First-principles data

Compound & System & Method & Remark & Thermochemical onset at 0 K [eV] \\
\hline
the gas-phase dissociative electron attachment e⁻ + GaBr3(NHMe2) → GaBr2(NHMe2) + Br⁻ & - & PBE0-D3(BJ)//ωB97X-D3(BJ) & not checked against measurements & 0.58 \\
gas-phase dissociative electron attachment e⁻ + Ge(NHMe)(NEtMe) → Ge(NHMe)⁻ + NEtMe & - & B2GP-PLYP-D3(BJ)//ωB97X-D3(BJ) & not checked against measurements; a ground state's spin is unsure & 2.91 \\
the gas-phase dissociative ionization e⁻ + Al(Me-amd) → Al + Me-amd⁺ (rearranged) + 2 e⁻ & Me-amd: N,N'-dimethylacetamidinato & r2SCAN-D4//ωB97X-D3(BJ) & not checked against measurements & 12.43 \\
reaction InFBr$_2$(g) + e⁻ → InBr$_2$⁺(g) + F⁻(g) + e⁻ & - & PBE0-D3(BJ)//ωB97X-D3(BJ) & not checked against measurements & 8.89 \\